WAs2 (P-6m2) by MACE-MPA-0 (machine-learned potential) -> G_H 36.42 GPa, Hill Young's modulus E_H 99.16 GPa, elastic constant C11 174.9 GPa, elastic constant C12 45.75 GPa, elastic constant C13 105.4 GPa, elastic constant C33 294.1 GPa
CoGe2Ir (Pmc21) by DFT (PBEsol) -> G_H 80.30 GPa, Hill Young's modulus E_H 210.9 GPa, ν_VRH 0.313, longitudinal wave speed c_L in a polycrystal 4.979 km s⁻¹, aggregate shear-wave velocity V_S 2.597 km s⁻¹, θ_D^el 360.5 K
BGaP2 (P-4m2) by PET-OMAD-S (machine-learned potential) -> G_H 70.64 GPa, Hill Young's modulus E_H 175.8 GPa, elastic constant C11 217.3 GPa, elastic constant C12 47.56 GPa, elastic constant C13 74.49 GPa, elastic constant C33 205.4 GPa
Ba2MgS4Sr (Cmmm) by PET-OMat-S (machine-learned potential) -> G_H 21.97 GPa, Hill Young's modulus E_H 55.15 GPa, ν_VRH 0.255, longitudinal wave speed c_L in a polycrystal 4.276 km s⁻¹, aggregate shear-wave velocity V_S 2.451 km s⁻¹, θ_D^el 263.2 K
AsBa2LuO6 (Fm-3m) by DFT (PBEsol) -> G_H 95.79 GPa, Hill Young's modulus E_H 238.6 GPa, elastic constant C11 291.4 GPa, elastic constant C12 88.88 GPa, elastic constant C44 92.31 GPa, ν_VRH 0.246
Ag2S4SnZn (I-42m) by PET-OMAD-S (machine-learned potential) -> G_H 19.62 GPa, Hill Young's modulus E_H 53.38 GPa, elastic constant C11 74.92 GPa, elastic constant C12 54.58 GPa, elastic constant C13 57.24 GPa, elastic constant C33 88.93 GPa
BiIn4P2Sb (P3m1) by SOGGA -> G_H 20.01 GPa, Hill Young's modulus E_H 52.97 GPa, elastic constant C11 80.76 GPa, elastic constant C12 38.33 GPa, elastic constant C13 28.70 GPa, elastic constant C33 98.18 GPa
NiRhTaZn (I-4m2) by SevenNet-l3i5 (machine-learned potential) (remark: doubtful: it relaxed to a cell whose proportions differ from the given one's by over 8%) -> G_H 34.66 GPa, Hill Young's modulus E_H 98.16 GPa, elastic constant C11 240.4 GPa, elastic constant C12 148.2 GPa, elastic constant C13 192.8 GPa, elastic constant C33 212.8 GPa